DFT results

When Tl2AgMnBr6 [C2/m] is calculated with r2SCAN+U+rVV10, the Ag spin moment magnitude (with SOC) is 0.18 μB, the Mn spin moment magnitude (with SOC) is 4.28 μB and the total ms (with SOC) is 4.01 μB per formula unit. We ran r2SCAN on PdPt3 [Cmmm] and found that its Pd spin moment magnitude (with SOC) is 0.00 μB, its Pt spin moment magnitude (with SOC) is 0.00 μB and its total ms (with SOC) is 0.00 μB per formula unit. When Br3 N1 Pu1 Y1 [C2/m] is calculated with r2SCAN+rVV10, the Pu spin moment magnitude (with SOC) is 4.16 μB. When PuF3 [P63/mmc] is calculated with r2SCAN, the Pu spin moment magnitude (with SOC) is 4.31 μB and the total ms (with SOC) is 4.85 μB per formula unit.